## Ni4Au3 (space group I4/mmm), spins ferromagnetic
GGA-PBEsol results
calculated energy band gap: 0.00 eV